{"compound": "MoWS2Te2", "space_group": "P-6m2, #187", "system": "point defect S(W)^0, 24 atoms/cell", "method": "PBE+D3(BJ)", "mean outward NN displacement Δr around the defect [Å]": 0.059, "largest host-atom relaxation distance [Å]": 0.082}